non-crystalline AlZrSiHfOx (Al:Zr:Si:Hf = 46:30:15:9) by r²SCAN+rVV10 (remark: a learned potential made the glass; this method failed its lab check; its conductivities tend to be low) → Allen-Feldman thermal conductivity at 100 K 0.437 W/(m K), Allen-Feldman thermal conductivity at 150 K 0.644 W/(m K), Allen-Feldman thermal conductivity at 200 K 0.799 W/(m K), Allen-Feldman thermal conductivity at 250 K 0.912 W/(m K), Allen-Feldman thermal conductivity at 400 K 1.10 W/(m K), Allen-Feldman thermal conductivity at 500 K 1.16 W/(m K)
non-crystalline HfSiZrTaOx (Hf:Si:Zr:Ta = 75:9:9:7) by r²SCAN+rVV10 (remark: a learned potential made the glass; this method failed its lab check; its conductivities tend to be low) → Allen-Feldman thermal conductivity at 100 K 0.391 W/(m K), Allen-Feldman thermal conductivity at 150 K 0.544 W/(m K), Allen-Feldman thermal conductivity at 200 K 0.661 W/(m K), Allen-Feldman thermal conductivity at 250 K 0.747 W/(m K), Allen-Feldman thermal conductivity at 400 K 0.888 W/(m K), Allen-Feldman thermal conductivity at 500 K 0.931 W/(m K)
amorphous Zn48Mg30In12Ga10 oxide by r²SCAN+rVV10 (remark: a learned potential made the glass; this method failed its lab check; its conductivities tend to be low) → Allen-Feldman thermal conductivity at 100 K 0.450 W/(m K), Allen-Feldman thermal conductivity at 150 K 0.599 W/(m K), Allen-Feldman thermal conductivity at 200 K 0.702 W/(m K), Allen-Feldman thermal conductivity at 250 K 0.772 W/(m K), Allen-Feldman thermal conductivity at 400 K 0.878 W/(m K), Allen-Feldman thermal conductivity at 500 K 0.909 W/(m K)
non-crystalline SiLaBOx (Si:La:B = 51:34:15) by r²SCAN+rVV10 (remark: a learned potential made the glass; this method failed its lab check; its conductivities tend to be low) → Allen-Feldman thermal conductivity at 600 K 0.724 W/(m K)
non-crystalline In–Sb–Te (19 at.% In, 49 at.% Sb and 32 at.% Te) by r²SCAN+rVV10 (remark: a learned potential made the glass; this method failed its lab check; its conductivities tend to be low) → Allen-Feldman thermal conductivity at 100 K 0.159 W/(m K), Allen-Feldman thermal conductivity at 150 K 0.166 W/(m K), Allen-Feldman thermal conductivity at 200 K 0.168 W/(m K), Allen-Feldman thermal conductivity at 250 K 0.169 W/(m K), Allen-Feldman thermal conductivity at 400 K 0.170 W/(m K), Allen-Feldman thermal conductivity at 500 K 0.171 W/(m K)
non-crystalline Ge–Sb–Se (44 at.% Ge, 19 at.% Sb and 37 at.% Se) by r²SCAN+rVV10 (remark: a learned potential made the glass; this method failed its lab check; its conductivities tend to be low) → Allen-Feldman thermal conductivity at 600 K 0.197 W/(m K)
non-crystalline Si-Hf-La-O-N (cation ratio Si:Hf:La = 35:34:31, N/(N+O) = 0.29) by r²SCAN+rVV10 (remark: a learned potential made the glass; this method failed its lab check; its conductivities tend to be low) → Allen-Feldman thermal conductivity at 600 K 0.765 W/(m K)
amorphous Ti91Ta9 oxide by r²SCAN+rVV10 (remark: a learned potential made the glass; this method failed its lab check; its conductivities tend to be low) → Allen-Feldman thermal conductivity at 600 K 1.36 W/(m K)